DFT results

| formula | symmetry | case | theory | remark | result |
|---|---|---|---|---|---|
| C40 VSi2(0001) homojunction at an interfacial O coverage of 2.8 atoms nm⁻² | - | listed from the bottom up, close-packed rows parallel | r2SCAN + Landauer transport | this method missed its lab check on sharp joins of pure metals; an idealized interface; its magnetic state is unsure | specific resistance, ↑ spin channel only 4.04 fΩ m²; spin-down channel area-specific resistance 3.34 fΩ m² |
| Al(C2H5)2Cp adsorbed on Al-terminated Al3Ti(110) | - | - | rev-vdW-DF2 | - | ΔE_ZPE,ads 0 eV; Bader charge on the adsorbate (net) -0.61 e; ΔWF on adsorption, 1.87 nm² per adsorbate -0.20 eV; ω_max of the adsorbate (harmonic) 3127 cm^-1 |
| CaF2 (calcium difluoride) | No. 225 | V_Ca–H_i, in its lowest form at each charge | HSE06 hybrid DFT | the supercell may bias an open shell's anisotropy; not checked against measurements | formation energy relative to the unstrained crystal at -1.5% hydrostatic volume strain, defect charge 0 39 meV; formation energy relative to the unstrained crystal at +1.5% hydrostatic volume strain, defect charge 0 -52 meV; strain-induced change in formation energy of the defect in charge state 0, most favourable orientation, (001) biaxial strain of -2% -42 meV; strain-induced change in formation energy of the defect in charge state 0, most favourable orientation, (001) biaxial strain of +2% -290 meV; formation energy at -1% strain under [110] uniaxial stress relative to the unstrained crystal, charge state 0, energetically most favourable orientation -8 meV; formation energy at +1% strain under [110] uniaxial stress relative to the unstrained crystal, charge state 0, energetically most favourable orientation -37 meV |
| amorphous InGaZnO4 quenched at 3 K/ps | - | O atom (bonded to 1 In, 2 Ga and 1 Zn; 2.80 Å from the defect) at an O vacancy (charge 0; the missing O was bonded to 3 In; nearest metals In at 1.7 Å, In at 2.1 Å, In at 2.4 Å, Ga at 2.9 Å and Ga at 3.5 Å) | HSE06 on r2SCAN geometries | such values missed their lab check; a learned potential made the glass | nuclear quadrupole coupling constant C_Q of ¹⁷O 5.71 MHz |
| the reaction CH2CC* → CHCC* + H* on Co(0001) | - | - | r2SCAN+rVV10//rev-vdW-DF2 | the same calculation in rev-vdW-DF2 missed its lab check | E_TS − E_IS, with the adsorbed reactant as initial state 0.98 eV |
| unsupported (11-20) nanosheet of 5 cation layers taken from the wurtzite polymorph of GaN (P6_3mc) | - | bare | r2SCAN+rVV10 | not checked against measurements; the k-mesh can miss a band edge | bulk-referenced electron affinity (average of the two surfaces) 3.92 eV |
| a 6-atom Cu cluster on α-cristobalite SiO2(101) with 4.9 Si-CH3 per nm² | - | unreacted with the surface | r2SCAN+rVV10 | this method missed its lab check; a lower flat form between the capping groups may have been missed | energy of the heaped or upright form less the flat-lying form -0.63 eV |
| anatase TiO2 co-doped with 1 Y and 1 Sb on Ti sites per 8 formula units | - | lowest arrangement found, stress-free, space group P1 | r2SCAN+rVV10 | not checked against measurements | smallest of the lattice parameters a, b and c 3.785 angstrom; intermediate unit-cell length 3.840 angstrom; maximum lattice parameter 10.113 angstrom; V/Z 36.76 Å³; largest displacement magnitude u_max from ideal positions 0.59 angstrom |
| near-interface O dangling-bond defect (O bonded to two Hf) with additional H in a-HfO2/monolayer WSe2 | - | 1.1 Å into the amorphous HfO2 from interface 1 | r2SCAN+rVV10 | one site in one model; a lower structure may be missing; not checked against measurements | binding energy (positive if bound) relative to interstitial H 5.3 Å into the amorphous HfO2 (Fermi level at the VBM of monolayer WSe2) 0.94 eV; binding energy (positive if bound) relative to interstitial H 5.3 Å into the amorphous HfO2 (Fermi level at mid-gap of monolayer WSe2) 0.94 eV; binding energy (positive if bound) relative to interstitial H 5.3 Å into the amorphous HfO2 (Fermi level at the CBM of monolayer WSe2) 0.65 eV |
| Si(OSiH3)(OH)2–CH3 + H3O⁺(aq) (Si–C acid hydrolysis, low-k OSG cluster model) | - | 3 further explicit waters, etchant at 1 mol/L, dissociative path | ωB97M-V/SMD//B3LYP-D4 | this method missed its lab check; the change with temperature is unreliable; probably too high, as the hydronium must stay beside the bond | largest free energy barrier at 80 °C measured from the reactants or any preceding minimum 188.3 kJ mol⁻¹; log10 of the Eyring rate constant per bond (s⁻¹) at 80 °C and 1 M etchant -15.0; largest free energy barrier at 160 °C measured from the reactants or any preceding minimum 204.0 kJ mol⁻¹; log10 of the Eyring rate constant per bond (s⁻¹) at 160 °C and 1 M etchant -11.6 |
| H loss from adsorbed Mo(NH2)(OH) to give Mo(NH)(OH)* and H* on β-Mo2N(001) with Mo/N termination | - | - | r2SCAN+rVV10//rev-vdW-DF2 | the same calculation in rev-vdW-DF2 missed its lab check; the program warned about an electronic state | E_TS − E_IS, with the adsorbed reactant as initial state 1.17 eV |
| bare AlN(10-10) | - | band of the symmetric Si-C stretch of CH3 bonded to Si (mixed with the skeletal bend at Al bonded to four N; one mode per cell) at the reacting site after the step SiMe3(NMe2) → SiMe3* + NMe2*, 0.9 nm² cell | DFT (PBEsol) | the product may have lower forms | average length of the bonds undergoing the stretching vibration 1.870 angstrom |